The (001) surface of monoclinic Ti$_{3}$CuAl$_{2}$ in P2/m (13.6 Å thick layer) was studied in PBEsol (remark: doubtful: it includes the strain energy of another functional's geometry), where its E$_{surf}$ equals 2.04 J m-2. CdZnSb3I in Cc was studied in LDA, where its softest optical mode frequency at q = 0 (negative if unstable) equals 31.63 cm⁻¹. A 2D form of rhombohedral InTe in R3m (1-layer-thick film) was studied in SevenNet-0 (machine-learned potential) (remark: doubtful: it includes the strain energy of another functional's geometry), where its E$_{f}$ equals -0.35 eV per atom. Within r2SCAN+D3(BJ), a 2D form of hexagonal GaTe (number of layers: 3) is found to have an electron affinity of 4.00 eV.